First-principles data

GGA-PBEsol run on Sn3AuPd4Ba2 (P-4m2) (remark: doubtful: it relaxed to a cell whose proportions differ from the given one's by over 8%) finished: DOS within ~0.4 eV of E_F = 0.536 states/eV per atom
HSE run on Ba2Sr3InGa5 (P-6m2), Pb substituting for Ga (3-fold site), 1 in 20 finished: DOS within ~0.4 eV of E_F = 0.490 states/eV per atom
HSE run on Ni4Pt3Co2Fe3 (Pm), neutral vacancy on the Ni sublattice (V(Ni)) (next to 2 Co, 4 Fe and 6 Ni), periodic cell with 24 atoms finished: DOS within ~0.4 eV of E_F = 0.299 states/eV per atom, spin polarization near E_F = -29.22 %, M_tot per cell = 36.04 Bohr magnetons, highest spin moment of any atom = 3.531 Bohr magnetons
r2SCAN+SOC run on AgSb3 (R-3m) finished: DOS within ~0.4 eV of E_F = 0.468 states/eV per atom
rMS-RPBEl run on GaTi3O6 (R3) finished: DOS within ~0.4 eV of E_F = 0.349 states/eV per atom, spin polarization near E_F = 84.42 %, highest spin moment of any atom = 1.064 Bohr magnetons
vdW-DF3-opt2 run on In2Ru (P4/mmm), Ag on the In site (Ag(In)), sublattice concentration 1/16 finished: DOS within ~0.4 eV of E_F = 0.494 states/eV per atom
r²SCAN run on Ga4CuRh3 (P4/mmm) finished: DOS within ~0.4 eV of E_F = 0.333 states/eV per atom
GGA-PBEsol run on Bi4Hf4Cd3Mg (Amm2) finished: DOS within ~0.4 eV of E_F = 0.474 states/eV per atom, enthalpy of mixing ΔH_mix from the I4/mmm end members MgHfBi and CdHfBi = 2.628 meV per atom
SOGGA run on Y8Ge5Te (I-4), neutral C interstitial (C(i)), periodic cell with 28 atoms finished: DOS within ~0.4 eV of E_F = 0.531 states/eV per atom
HSE run on Ni4Ca3Si4 (I-43m), neutral Si antisite on the Ni site (Si(Ni)), periodic cell with 33 atoms finished: DOS within ~0.4 eV of E_F = 0.344 states/eV per atom
GGA-PBEsol run on Au2YBa (P4/mmm), Cu on the Au site (Cu(Au)), sublattice concentration 1/16 finished: DOS within ~0.4 eV of E_F = 0.726 states/eV per atom
GGA-PBEsol run on RuNb15 (Pm-3m), neutral vacancy on the Nb sublattice (V(Nb)) (site 1 of 4), periodic cell with 32 atoms finished: DOS within ~0.4 eV of E_F = 1.181 states/eV per atom